When the reaction pyrrole → C4H4N* + H* (by C-H scission) on bare W(110) surface (1.13 nm² periodic slab model) is calculated with r²SCAN+rVV10, the QTAIM charge of the reacting W atom at the transition state is 0.30 e, the QTAIM charge of the reacting C atom at the transition state is -0.22 e and the QTAIM charge of the reacting H atom at the transition state is -0.09 e.